First-principles data

1. monoclinic ZrO$_{2}$, defect pair of carbon at the oxygen position and magnesium at the zirconium position, charge -1, spin 1/2, on the O site with 3 Zr at a mean 2.09 Å, about C1 symmetry, nucleus: Zr with 6 O at 2.05 to 2.29 Å and 1 C at 2.61 Å, 2.61 Å from the atom with the most spin: PBEsol on HSE06 geometries (remark: this charge is never the stable one; the sign means little, as η is near 1) quadrupole coupling eQVzz/h of ⁹¹Zr -50.5 MHz
2. HfZrO$_{4}$ (Pc), cobalt at the hafnium position, polar orthorhombic phase, Hf and Zr in alternate (001) planes, charge -3, spin 1, about C1 symmetry, nucleus: Zr with 7 O at 1.97 to 2.29 Å, 3.15 Å from the atom with the most spin: r2SCAN on HSE06 geometries (remark: not checked against measurements) quadrupole coupling eQVzz/h of ⁹¹Zr -39.4 MHz
3. alpha-quartz SiO2 (P3221), Zr on Si's site next to interstitial F, charge 0, spin 1/2, about C1 symmetry, nucleus: Zr with 4 O at 1.91 to 2.16 Å and 1 F at 2.07 Å, part of the defect, 2.16 Å from the atom with the most spin: PBEsol on HSE06 geometries (remark: the sign means little, as η is near 1) quadrupole coupling eQVzz/h of ⁹¹Zr -30.2 MHz